Simulation summary

r2SCAN+rVV10 run on amorphous 29.9Al2O3–41.6HfO2–28.6SiO2 (mol%) (remark: a learned potential made the glass) finished: mass density = 5.197 g/cm3, E-modulus = 118 GPa, mean cation coordination number = 4.97, average bond length = 1.897 Å, energy of formation ΔEf = -3.30 eV atom⁻¹